Computed values

compound, case, theory, remark, result
Cl-decorated V_O near the interface of HfO2/SiO2/Si(001), "0.1 Å into the amorphous SiO2 from interface 1, the upper (001) face of Si against SiO2", DFT (r2SCAN), one site in one model; one charge is only metastable; the passivant doesn't stay bonded at the defect; its depth differs with its charge; the same calculation in HSE06 missed its lab check, +1/-1 trap level above the silicon valence band edge -0.86 eV
oxygen vacancy near the interface of silicon (001) with SiO2, 0.3 Å into the Si from interface 1, hybrid DFT (HSE06), one site in one model; one charge is only metastable; includes a wider rearrangement of the stack; its rebonding leaves an atom further out short of a bond; this method missed its lab check, +2/0 trap level above the silicon valence band edge -1.36 eV
interstitial B near the interface of Si4O5N2 on Si(001), "0.5 Å into the amorphous Si4O5N2 from interface 2, bonded to 1 O + 2 Si at charge +1, bonded to 1 N + 1 O + 1 Si at charge -1", hybrid DFT (HSE06), one site in one model; one charge is only metastable; its depth differs with its charge; this method missed its lab check, "+1/0 trap level above the silicon valence band edge 1.27 eV; trap level depth E_c − E_t for the +1/0 transition, relative to E_c of silicon -0.14 eV; thermodynamic transition level ε(+1/0) relative to the valence band maximum of amorphous Si4O5N2 3.49 eV; E_c − E(+1/0), amorphous Si4O5N2 2.51 eV"